r2SCAN predicts that NbMoRhIr (space group #47) has an ε1 at 633 nm of 4.9 and an imaginary relative permittivity (2nk) at 633 nm of 33.

r2SCAN predicts that MgZn2-type YbCd2 has an ε1 at 633 nm of -14 and an imaginary relative permittivity (2nk) at 633 nm of 14.